DFT results

The band of the O-H stretch of OH bonded to Ga (4 modes per cell) on hydroxylated (010) surface of β-Ga2O3 with terminal and bridging OH densities of 5.8 and 5.8 nm⁻² respectively (simulation cell of 1.4 nm²) was studied in r2SCAN+rVV10 (remark: noisy force constants), where its Cartesian interatomic force constant along the bond equals 50.0 eV/Å².
The band of the symmetric N-H stretch of NH2 bonded to Al (one mode per cell) at the reacting site after the step N-H* + Hf(NEtMe)4 → N-Hf(NEtMe)3* + HNEtMe on (NH2 + H)/AlN(10-10) at full coverage (one NH2 atop each surface Al, one H atop each surface N) (simulation cell of 0.9 nm²) was studied in r2SCAN+rVV10 (remark: noisy force constants; the product may have lower forms), where its Cartesian interatomic force constant along the bond equals 41.4 eV/Å².
Within r2SCAN+rVV10, the band of the Si-O stretch of OH bonded to Si (mixed with the motion of the slab's own bonds; the lower in wavenumber of 2 such; one mode per cell) at the reacting site after the step O-H* + SiMe3(NMe2) → O-SiMe2(NMe2)* + CH4 on amorphous SiO2 surface carrying 4.1 × 10¹⁴ OH/cm² (simulation cell of 1.5 nm²) (remark: one small patch, and a learned potential made the glass; noisy force constants; the product may have lower forms) is found to have a Cartesian interatomic force constant along the bond of 26.2 eV/Å² and a contribution of the assigned motion to the band of 70 %.